DFT results

Compound  Symmetry  System  Theory  Remark  Result
PbTe4Zr  Cmc2_1  -  PBE+D3(BJ)  -  formation energy -0.49 eV atom⁻¹
LiScNb2O6  P4/mmm  -  PW91  -  volume 12.6 Å³ per atom
HfTiN2  P4/mmm  -  DFT-PBEsol  -  N(E) within ~0.2 eV of E_F 0.400 states/eV per atom; Fermi velocity averaged over the Fermi surface 7.478 10⁵ m/s
NaNdS2  R-3m  +0.5% (0001) biaxial strain  DFT-PBE  without LO-TO splitting  highest-frequency Γ mode without LO–TO splitting 241 cm-1